Crystal  Space group  System  Theory  Result
AgIn4  I4/m, no. 87  (001) facet, 4.9 Å thick  N12  surface energy σ 0.48 J m-2
Sr5Cu2O8  I4/mmm, no. 139  substitutional Pb on the Sr site (site 2 of 2), 1 out of 15  DD-RSH-CAM+SOC  calculated maximum bandgap in the neighbourhood of the Fermi energy 2.885 eV; calculated HOMO-LUMO energy gap ΔEHL 2.885 eV
CsGaP  Immm, no. 71  substitutional Ge on the P site, 1 out of 10  LDA  density of states within about 0.4 eV of the Fermi energy 0.263 states/eV per atom
Sc6As2PSb3  C2/m  -  MACE-MPA-0 (machine-learned potential)  shear modulus (VRH average) 44.00 GPa; E_Hill 110.2 GPa; maximum phonon frequency at Γ (simulation cell) 282.4 cm-1; mixing energy relative to Sc2AsSb and Sc2PSb in the R-3m structure 2.382 meV/atom; ν (Hill average) 0.253; polycrystalline longitudinal elastic wave velocity vl 5.161 km s⁻¹